Calculations on the gas-phase ligand exchange SiHCl3 + Al(CH3)3 → SiCl3CH3 + AlH(CH3)2 with transition-state theory with Eckart tunneling on ωB97M-V//ωB97X-D3(BJ) (remark: not checked against measurements) yield a common logarithm of the high-pressure limiting rate coefficient in cm³ molecule⁻¹ s⁻¹ at 100 °C of -27.3, a common logarithm of the high-pressure limiting rate coefficient in cm³ molecule⁻¹ s⁻¹ at 200 °C of -24.8, a common logarithm of the high-pressure limiting rate coefficient in cm³ molecule⁻¹ s⁻¹ at 300 °C of -23.1 and a common logarithm of the high-pressure limiting rate coefficient in cm³ molecule⁻¹ s⁻¹ at 400 °C of -21.9. With transition-state theory with Eckart tunneling on PBE0-D3(BJ)//ωB97X-D3(BJ), we obtain for the gas-phase reaction MoO2Br2 + HOSiH2OSiH2OH → MoO2(OSiH2OSiH2OH)Br + HBr (second reactant: a molecular model of a pair of neighbouring silanols; surface modeled: silica) (remark: not checked against measurements; a proton relay through the neighboring OH wasn't searched, and can be far lower; another of the model's groups binds in the highest saddle, which may lie too low) a common logarithm of the high-pressure limiting rate coefficient in cm³ molecule⁻¹ s⁻¹ at 100 °C of -17.6, a common logarithm of the high-pressure limiting rate coefficient in cm³ molecule⁻¹ s⁻¹ at 200 °C of -17.4, a common logarithm of the high-pressure limiting rate coefficient in cm³ molecule⁻¹ s⁻¹ at 300 °C of -17.3 and a common logarithm of the high-pressure limiting rate coefficient in cm³ molecule⁻¹ s⁻¹ at 400 °C of -17.1. Calculations on the gas-phase ligand exchange TiI4 + Al(N(CH3)2)3 → Ti(N(CH3)2)I3 + Al(N(CH3)2)2I with transition-state theory with Eckart tunneling on PBE0-D3(BJ)//ωB97X-D3(BJ) (remark: not checked against measurements; part of the path wasn't followed, so the barrier may be higher; overstated, as the saddle lies below the reactants) yield a common logarithm of the high-pressure limiting rate coefficient in cm³ molecule⁻¹ s⁻¹ at 100 °C of -12.8, a common logarithm of the high-pressure limiting rate coefficient in cm³ molecule⁻¹ s⁻¹ at 200 °C of -13.4, a common logarithm of the high-pressure limiting rate coefficient in cm³ molecule⁻¹ s⁻¹ at 300 °C of -13.7 and a common logarithm of the high-pressure limiting rate coefficient in cm³ molecule⁻¹ s⁻¹ at 400 °C of -14.0. Calculations on the gas-phase reaction Si(CH3)3(OCH3) + B(OH)(OSiH3)2 → Si(CH3)3(OB(OSiH3)2) + CH3OH (second reactant: a molecular model of boron's hydroxyl; surface modeled: silica) with transition-state theory with Eckart tunneling on r2SCAN-D4//ωB97X-D3(BJ) (remark: not checked against measurements) yield a common logarithm of the high-pressure limiting rate coefficient in cm³ molecule⁻¹ s⁻¹ at 100 °C of -31.1, a common logarithm of the high-pressure limiting rate coefficient in cm³ molecule⁻¹ s⁻¹ at 200 °C of -28.0, a common logarithm of the high-pressure limiting rate coefficient in cm³ molecule⁻¹ s⁻¹ at 300 °C of -26.0 and a common logarithm of the high-pressure limiting rate coefficient in cm³ molecule⁻¹ s⁻¹ at 400 °C of -24.6. With transition-state theory with Eckart tunneling on ωB97M-V//ωB97X-D3(BJ), we obtain for the gas-phase addition VOCl3 + N2H4 → V(NH2NH)(OH)Cl3 (remark: not checked against measurements; may be far slower at low pressure) a common logarithm of the high-pressure limiting rate coefficient in cm³ molecule⁻¹ s⁻¹ at 100 °C of -28.2, a common logarithm of the high-pressure limiting rate coefficient in cm³ molecule⁻¹ s⁻¹ at 200 °C of -25.6, a common logarithm of the high-pressure limiting rate coefficient in cm³ molecule⁻¹ s⁻¹ at 300 °C of -23.8 and a common logarithm of the high-pressure limiting rate coefficient in cm³ molecule⁻¹ s⁻¹ at 400 °C of -22.4. With transition-state theory with Eckart tunneling on PBE0-D3(BJ)//ωB97X-D3(BJ), we obtain for the gas-phase silylation GaF3 + SiH2Cl2 → Ga(SiHCl2)F2 + HF (remark: not checked against measurements) a common logarithm of the high-pressure limiting rate coefficient in cm³ molecule⁻¹ s⁻¹ at 100 °C of -29.8, a common logarithm of the high-pressure limiting rate coefficient in cm³ molecule⁻¹ s⁻¹ at 200 °C of -26.5, a common logarithm of the high-pressure limiting rate coefficient in cm³ molecule⁻¹ s⁻¹ at 300 °C of -24.3 and a common logarithm of the high-pressure limiting rate coefficient in cm³ molecule⁻¹ s⁻¹ at 400 °C of -22.7. Calculations on the gas-phase reaction Si(CH3)3(OCH3) + HOSiH2OSiH2OH → Si(CH3)3(OSiH2OSiH2OH) + CH3OH (second reactant: a molecular model of a pair of neighbouring silanols; surface modeled: silica) with transition-state theory with Eckart tunneling on PBE0-D3(BJ)//ωB97X-D3(BJ) (remark: not checked against measurements; a proton relay through the neighboring OH wasn't searched, and can be far lower) yield a common logarithm of the high-pressure limiting rate coefficient in cm³ molecule⁻¹ s⁻¹ at 100 °C of -29.5, a common logarithm of the high-pressure limiting rate coefficient in cm³ molecule⁻¹ s⁻¹ at 200 °C of -26.8, a common logarithm of the high-pressure limiting rate coefficient in cm³ molecule⁻¹ s⁻¹ at 300 °C of -25.1 and a common logarithm of the high-pressure limiting rate coefficient in cm³ molecule⁻¹ s⁻¹ at 400 °C of -23.8. With transition-state theory with Eckart tunneling on r2SCAN-D4//ωB97X-D3(BJ), we obtain for the gas-phase reaction between Al(CH3)2Cl and CH3 yielding Al(CH2)(CH3)Cl and CH4 by abstraction a common logarithm of the high-pressure limiting rate coefficient in cm³ molecule⁻¹ s⁻¹ at 100 °C of -16.7, a common logarithm of the high-pressure limiting rate coefficient in cm³ molecule⁻¹ s⁻¹ at 200 °C of -16.0, a common logarithm of the high-pressure limiting rate coefficient in cm³ molecule⁻¹ s⁻¹ at 300 °C of -15.4 and a common logarithm of the high-pressure limiting rate coefficient in cm³ molecule⁻¹ s⁻¹ at 400 °C of -15.0.